Simulation summary

Crystal & Space group & System & Method & Result & measured \\
\hline
CoPt3 & Pm-3m & - & r2SCAN & crystallographic density D$_x$ 18.44 g/cm³; formation energy with respect to competing phases -4 meV/atom; cohesive energy 5.58 eV atom⁻¹; density of states at the Fermi level 0.79 per eV per atom & - \\
RuTi$_3$Y$_4$Si$_4$ & No. 111 & - & r2SCAN & crystallographic density D$_x$ 4.96 g/cm³; formation energy with respect to competing phases 51 meV/atom; cohesive energy 5.39 eV atom⁻¹ & - \\
cristobalite-type BAsO4 & I-4 & - & r2SCAN & crystallographic density D$_x$ 3.63 g/cm³; formation energy with respect to competing phases -60 meV/atom; cohesive energy 5.23 eV atom⁻¹ & density 3.64 g/cm³ \\
Ba$_2$Ge$_2$H & No. 59 & - & r2SCAN+rVV10 & crystallographic density D$_x$ 5.08 g/cm³; formation energy with respect to competing phases 55 meV/atom; cohesive energy 3.62 eV atom⁻¹; density of states at the Fermi level 0.41 per eV per atom & - \\
platinum (Pt) & - & treated as non-magnetic & r2SCAN+rVV10 & crystallographic density D$_x$ 21.43 g/cm³; cohesive energy 6.12 eV atom⁻¹ & Pt (Fm-3m): cohesive energy 564.6 kJ/mol; Pt (cubic, Fm-3m): density 21450 kg/m³ (293 K) \\
Y$_6$H$_8$Se$_5$ & No. 160 & - & r2SCAN+rVV10 & crystallographic density D$_x$ 5.24 g/cm³; formation energy with respect to competing phases 76 meV/atom; cohesive energy 4.48 eV atom⁻¹; density of states at the Fermi level 0.08 per eV per atom & - \\
TaBiSrO$_6$ & No. 149 & - & PBE & crystallographic density D$_x$ 6.69 g/cm³; formation energy with respect to competing phases 62 meV/atom; cohesive energy 5.59 eV atom⁻¹ & - \\
HgTi(AsO4)2 & C2/m, #12 & - & r2SCAN+rVV10 & crystallographic density D$_x$ 5.24 g/cm³; formation energy with respect to competing phases 28 meV/atom; cohesive energy 4.60 eV atom⁻¹ & - \\
SnInRh & No. 216 & - & r2SCAN & crystallographic density D$_x$ 8.86 g/cm³; cohesive energy 4.11 eV atom⁻¹; density of states at the Fermi level 0.47 per eV per atom & - \\
Na$_2$PO$_3$ & No. 12 & - & r2SCAN & crystallographic density D$_x$ 2.65 g/cm³; formation energy with respect to competing phases 33 meV/atom; cohesive energy 4.63 eV atom⁻¹ & - \\
ScCaGe & No. 139 & - & r2SCAN & crystallographic density D$_x$ 3.54 g/cm³; formation energy with respect to competing phases 48 meV/atom; cohesive energy 4.06 eV atom⁻¹; density of states at the Fermi level 0.39 per eV per atom & - \\
scandium oxyiodide (ScOI) & No. 12 & - & r2SCAN+D4 & crystallographic density D$_x$ 4.61 g/cm³; formation energy with respect to competing phases -18 meV/atom & - \\